## trigonal Zr2S2SeTe in P3m1
r2SCAN+rVV10 results
formation enthalpy: -1.59 eV per atom

## hexagonal ZrAuAl intermetallic in P-6m2
DFT-r2SCAN results
formation enthalpy: -0.69 eV per atom

## rhombohedral magnesium indium gallium oxide (Mg3InGaO6) in R3m
MACE-MPA-0 (machine-learned potential) results
formation enthalpy: -2.38 eV per atom

## triclinic Cu3As2O8 in P-1
DFT-r2SCAN results
remark: not the ground state
formation enthalpy: -1.07 eV per atom
experiment: Cu3As2O8 (P21/c): formation enthalpy = -1522.6 kJ/mol (298 K)

## hexagonal titanium tungsten ruthenium carbide (TiWRuC) in P-6m2
SCAN results
formation enthalpy: -0.38 eV per atom

## monoclinic Hf2H4Se3S in Cm
DFT (LDA) results
remark: doubtful: it includes the strain energy of another functional's geometry
formation enthalpy: -0.85 eV per atom

## KN3 in P4/mmm
RPA@r2SCAN results
formation enthalpy: 0.00 eV per atom
experiment: KN3 (I4/mcm): formation enthalpy = -1.4 kJ/mol (298 K)

## orthorhombic In4AlSb4As in Imm2
DFT-r2SCAN results
formation enthalpy: -0.27 eV per atom

## orthorhombic hafnium aluminum silicide (Hf2AlSi2) in Immm
SG4 results
formation enthalpy: -0.76 eV per atom

## HfW2S6 in P-31m
HSE06+D3(BJ) results
formation enthalpy: -0.96 eV per atom

## antiperovskite Mg3NBi
DFT-r2SCAN results
formation enthalpy: -0.63 eV per atom

## CsK2OI in P4/mmm
MACE-MPA-0 (machine-learned potential) results
formation enthalpy: -1.31 eV per atom